DFT (r2SCAN) predicts that AgCaSrBa₂ (space group P4/mmm) has a Ba-site Vzz of -6.36 ×10²¹ V/m², an asymmetry parameter of the electric field gradient at Ba of 0.21, a magnitude of the Ba quadrupole coupling constant of 36.3 MHz, a highest-frequency Ba NQR line of 18.3 MHz, a Sr-site Vzz of -0.28 ×10²¹ V/m² and an asymmetry parameter of the electric field gradient at Sr of 0.00.
r2SCAN+rVV10 predicts that MoInS₂ (space group P6₃/mmc) has a spectral position of the reflectivity minimum of 690 nm and a reflectivity at the dip wavelength of 27 %.